monoclinic AuGeP (C2)
functional: DFT (r2SCAN)
average Au vibrational frequency ωav: 108 cm-1
average Ge vibrational frequency ωav: 195 cm-1
average P vibrational frequency ωav: 328 cm-1

α-lithamide
functional: DFT (r2SCAN)
average Li vibrational frequency ωav: 396 cm-1
average N vibrational frequency ωav: 439 cm-1
average H vibrational frequency ωav: 1574 cm-1

Ba7Ti(BO3)6 (R-3)
functional: DFT (r2SCAN)
average Ba vibrational frequency ωav: 99 cm-1
average Ti vibrational frequency ωav: 314 cm-1
average B vibrational frequency ωav: 877 cm-1
average O vibrational frequency ωav: 444 cm-1

hexagonal Zr3Cu4Si2 (P-62m)
functional: DFT (r2SCAN)
average Zr vibrational frequency ωav: 169 cm-1
average Cu vibrational frequency ωav: 165 cm-1
average Si vibrational frequency ωav: 322 cm-1

hexagonal BaCuAs (P63/mmc)
functional: r2SCAN+rVV10
average Ba vibrational frequency ωav: 89 cm-1
average Cu vibrational frequency ωav: 126 cm-1
average As vibrational frequency ωav: 144 cm-1

SrAlO(BO3) (Pccn)
functional: DFT (r2SCAN)
average Sr vibrational frequency ωav: 129 cm-1
average Al vibrational frequency ωav: 476 cm-1
average B vibrational frequency ωav: 918 cm-1
average O vibrational frequency ωav: 492 cm-1

tetragonal CuMg2GaS4 (I-42m)
functional: DFT (r2SCAN)
average Cu vibrational frequency ωav: 103 cm-1
average Mg vibrational frequency ωav: 267 cm-1
average Ga vibrational frequency ωav: 180 cm-1
average S vibrational frequency ωav: 260 cm-1

tetragonal Sr2As (I4/mmm)
functional: r2SCAN+rVV10
average Sr vibrational frequency ωav: 97 cm-1
average As vibrational frequency ωav: 109 cm-1

hexagonal ZrMn6Ge6 (P6/mmm)
functional: DFT (r2SCAN)
mean vibrational frequency: 200 cm-1
Debye characteristic temperature from the first moment of the phonon spectrum: 383 K
largest phonon band gap: 0 cm-1
zero-point energy: 37.1 meV/atom
isochoric specific heat capacity (298 K): 0.348 kJ/(kg K)

monoclinic LuMoO4 (C2/c)
functional: r2SCAN+U
average Lu vibrational frequency ωav: 129 cm-1
average Mo vibrational frequency ωav: 256 cm-1
average O vibrational frequency ωav: 448 cm-1

Ruddlesden–Popper antiperovskite Li7O2Br3
functional: DFT (r2SCAN)
average Li vibrational frequency ωav: 326 cm-1
average O vibrational frequency ωav: 364 cm-1
average Br vibrational frequency ωav: 97 cm-1

GaAl4P5 (Imm2)
functional: DFT (r2SCAN)
average Ga vibrational frequency ωav: 176 cm-1
average Al vibrational frequency ωav: 312 cm-1
average P vibrational frequency ωav: 309 cm-1

tetragonal NaI3O8 (P-4)
functional: DFT (r2SCAN)
average Na vibrational frequency ωav: 163 cm-1
average I vibrational frequency ωav: 189 cm-1
average O vibrational frequency ωav: 401 cm-1

CdV2O6 (C2/m)
functional: DFT (r2SCAN)
average Cd vibrational frequency ωav: 121 cm-1
average V vibrational frequency ωav: 391 cm-1
average O vibrational frequency ωav: 436 cm-1

rhombohedral BiInTe2 (R3m)
functional: r2SCAN+rVV10
mean vibrational frequency: 71 cm-1
Debye characteristic temperature from the first moment of the phonon spectrum: 137 K
largest phonon band gap: 0 cm-1
zero-point energy: 13.3 meV/atom
isochoric specific heat capacity (298 K): 0.170 kJ/(kg K)

orthorhombic Sc2TeSe2 (Immm)
functional: r2SCAN+rVV10
average Sc vibrational frequency ωav: 193 cm-1
average Te vibrational frequency ωav: 94 cm-1
average Se vibrational frequency ωav: 143 cm-1

MgFeSiO4 olivine
functional: r2SCAN+U
average Mg vibrational frequency ωav: 309 cm-1
average Fe vibrational frequency ωav: 204 cm-1
average Si vibrational frequency ωav: 584 cm-1
average O vibrational frequency ωav: 489 cm-1

cubic ZrAuIn (F-43m)
functional: DFT (r2SCAN)
average Zr vibrational frequency ωav: 166 cm-1
average Au vibrational frequency ωav: 111 cm-1
average In vibrational frequency ωav: 131 cm-1

hexagonal Ca3SbBO3 (P63/mmc)
functional: DFT (r2SCAN)
average Ca vibrational frequency ωav: 191 cm-1
average Sb vibrational frequency ωav: 102 cm-1
average B vibrational frequency ωav: 902 cm-1
average O vibrational frequency ωav: 459 cm-1

rhombohedral Sr3PtO6 (R-3)
functional: DFT (r2SCAN)
mean vibrational frequency: 289 cm-1
Debye characteristic temperature from the first moment of the phonon spectrum: 555 K
largest phonon band gap: 70 cm-1
zero-point energy: 53.8 meV/atom
isochoric specific heat capacity (298 K): 0.373 kJ/(kg K)

Pb2Bi2Te5 (P-3m1)
functional: r2SCAN+rVV10
mean vibrational frequency: 79 cm-1
Debye characteristic temperature from the first moment of the phonon spectrum: 152 K
largest phonon band gap: 0 cm-1
zero-point energy: 14.7 meV/atom
isochoric specific heat capacity (298 K): 0.151 kJ/(kg K)

trigonal Ca4Bi2O9 (P-3c1)
functional: DFT (r2SCAN)
average Ca vibrational frequency ωav: 229 cm-1
average Bi vibrational frequency ωav: 150 cm-1
average O vibrational frequency ωav: 387 cm-1

hexagonal Nb3VS6 (P6322)
functional: DFT (r2SCAN)
average Nb vibrational frequency ωav: 224 cm-1
average V vibrational frequency ωav: 229 cm-1
average S vibrational frequency ωav: 310 cm-1

orthorhombic Rb(HF)(H2PO4) (Pna21)
functional: DFT (r2SCAN)
average Rb vibrational frequency ωav: 73 cm-1
average H vibrational frequency ωav: 1526 cm-1
average P vibrational frequency ωav: 629 cm-1
average O vibrational frequency ωav: 489 cm-1
average F vibrational frequency ωav: 204 cm-1